DFT results

compound & symmetry & case & method & remark & E_form [eV per atom] \\
\hline
MoWO5 & Amm2 & - & PBEsol & - & -2.09 \\
tetragonal Ag2KBN2 & I4/mmm & - & PET-OMat-S (machine-learned potential) & - & 0.05 \\
cubic AlPtMo6 & Pm-3 & - & SevenNet-0 (machine-learned potential) & - & -0.26 \\
In2Ga2P3As & Pmm2 & - & LDA & - & -0.27 \\
KCaBi & P4/nmm & - & LDA & - & -0.79 \\
tetragonal SnHfSr2O6 & I4/m & - & r²SCAN & doubtful: it includes the strain energy of another functional's geometry & -3.07 \\
trigonal Al6PAs5 & P3m1 & - & PBEsol & - & -0.46 \\
TaSbO5 & P1 & P1 order with 33% unlike pairs & r²SCAN & - & -2.23 \\